Calculated properties

Calculations on the (11-20) surface of HgSbP (P3m1) (3.8 Å film) with HSE06+BSE yield an E_b^exc of the direct-exciton ground state of 0.494 eV and an E_X (lowest bright state) of 0.712 eV.
With PET-OMat-S (machine-learned potential), we obtain for a neutral Cl vacancy defect in Ba3In2O5Cl2 (I4/mmm) (24-atom cell, chemical potentials of the pure elements) a formation energy E_f of 3.65 eV.
Calculations on the (11-20) surface of ilmenite NiTiO3 (R-3) (5.0 Å film) with r2SCAN+rVV10 (remark: not the ground state) yield a VBM depth below vacuum of 6.42 eV.
With r2SCAN meta-GGA, we obtain for the (11-20) face of NbTi2SiC4 (P3m1) (8.1 Å thick) a surface energy per unit area of 1.96 J m⁻².
Calculations on a Ge-on-S substitution (2-fold site) in stibnite antimony(III) sulfide (Pnma) (substitution level 1/24) with r2SCAN+rVV10 yield a substitution energy of 1.77 eV.
With DFT-LDA, we obtain for a neutral C vacancy defect (site 2 of 6) in Hf2Ta3VC6 (P3m1) (48 atoms/cell) a density of states N(E) averaged over approximately E_F ± 0.4 eV of 0.315 states/eV per atom.
With r2SCAN meta-GGA, we obtain for the (0 1 0) face of Sn6S2SeTe3 (C2/m) (12.9 Å thick) a VBM depth below vacuum of 4.54 eV.
Calculations on a neutral Mg vacancy defect (next to 6 Mg, 4 Pt and 2 Zr) in Mg3ZrPt2 (Pmc21) (24 atoms/cell) with r2SCAN meta-GGA yield a density of states N(E) averaged over approximately E_F ± 0.4 eV of 0.504 states/eV per atom.
Calculations on Au4Li3 (Immm) with r2SCAN meta-GGA yield a computed electronic band gap of 0.00 eV.
With r2SCAN meta-GGA, we obtain for a (101) surface slab of YAuBi2 (t_film ≈ 8 Å, surface ∥ parent {112}_tet, Sn replacing the outermost Bi) (remark: doubtful: this method may have relaxed the cell to another structure than the given one) a density of states N(E) averaged over approximately E_F ± 0.2 eV of 0.371 states/eV per atom.
Calculations on the (11-20) surface of AlBiS2 (R-3m) (5.2 Å film) with HSE06 hybrid DFT (remark: doubtful: it includes the strain energy of another functional's geometry) yield a surface energy per unit area of 0.46 J m⁻².
With r2SCAN meta-GGA, we obtain for a Mg-on-vanadium substitution in monoclinic sodium hexafluorovanadate(III) (substitution level 1/4) a substitution energy of -0.49 eV.
Calculations on a Re-on-Al substitution (site 1 of 2) in calcium monoaluminate (CaAl2O4) (P21/m) (substitution level 1/8) with GGA-PBEsol yield a M_tot per cell of 2 Bohr magnetons.
With SevenNet-0 (machine-learned potential), we obtain for Rh2PdSi2 (P4/mbm) a formation energy per atom of -0.76 eV/atom.
With r2SCAN meta-GGA, we obtain for an O-on-F substitution (2-fold site) in In2AlF6 (C2/m) (doped with 16.7% oxygen) an average nearest-neighbor distance at the doped site of 1.797 Å and a change in cell volume per atom of 5.549 %.
With MACE-MPA-0 (machine-learned potential), we obtain for ScPtSn (P63mc) an elastic stiffness c44 of 43.64 GPa, a Hill-averaged Poisson ratio of 0.353, a polycrystalline longitudinal sound velocity of 3.700 km/s, a S-wave velocity of the polycrystalline material of 1.764 km/s and a Debye temperature from elastic constants of 214.1 K.
Calculations on BeZnTe2 (Pmc21) with PET-MAD-S 1.6 (machine-learned potential) yield an average volume per atom of 25.6 Å^3/atom.
With GGA-PBEsol, we obtain for RuFeIrSi (F-43m) a bulk elastic modulus of 275 GPa.
When Ga2S3 (Cc) is measured, the formation enthalpy is -516.3 kJ/mol (298 K). With PET-OMat-S (machine-learned potential), we obtain for hexagonal Ga2S3 (P61) a formation energy per atom of -0.67 eV/atom.
Calculations on a (010) surface slab of TiMo3 (≈9-Å-thick layer, film plane {110} in the underlying cubic frame, outermost Ti exchanged for Ta) with rev-vdW-DF2 yield a density of states N(E) averaged over approximately E_F ± 0.2 eV of 0.801 states/eV per atom.
With r2SCAN meta-GGA, we obtain for a neutral Fe-on-Pd antisite in FePd3 (P63/mmc) (24 atoms/cell) a density of states N(E) averaged over approximately E_F ± 0.4 eV of 0.632 states/eV per atom, a spin polarisation near the Fermi level of -49.88 %, a M_tot per cell of 28.7 Bohr magnetons and a largest local spin magnetic moment μ_spin of 3.571 Bohr magnetons.
Calculations on a Pd-on-Rh substitution in NbRhPtCu (I-4m2) (substitution level 1/8) with r2SCAN meta-GGA yield a density of states N(E) averaged over approximately E_F ± 0.4 eV of 0.399 states/eV per atom.
With r2SCAN meta-GGA, we obtain for a neutral La-on-Y antisite (site 3 of 5) in LaY14Zr (P4/mmm) (32 atoms/cell) an avg. 1NN radial relaxation around the defect (+ outward, − inward) of 0.011 Å and a largest host-atom relaxation distance of 0.018 Å.
With r2SCAN+SOC, we obtain for Ti4Mo3 (Cm) a density of states N(E) averaged over approximately E_F ± 0.2 eV of 1.085 states/eV per atom.